Computed values

We ran PBE+U on VTiO4 (space group Cmmm) (-0.8% biaxial strain in the (100) plane) and found that its net moment is 0.17 μB/atom.
We ran PBE on SbMnO3 (space group P63/mmc) and found that its net moment is 0.80 μB/atom.
When manganese monoantimonide (space group P6_3/mmc) is calculated with RPBE, the net moment is 1.59 μB/atom. Experimentally, it has a saturation moment per atom of 1.75 μB.
We ran RPBE on Mn3FeP4 (space group Pm) and found that its net moment is 0.58 μB/atom.
We ran LDA on MnCoAs2 (space group Pmn2_1) (at 12 GPa) and found that its net moment is 0.22 μB/atom.
When LaAs2FeO6 (space group R3) (on the lattice of LaSb2FeO6) is calculated with PBEsol, the net moment is 0.50 μB/atom.
We ran r2SCAN on Mn2CaTe3 (space group P-3m1) (remark: not the ground state) and found that its net moment is 1.67 μB/atom.
When ScCuMn2S4 (space group P4/mmm) is calculated with PBEsol, the net moment is 0.32 μB/atom.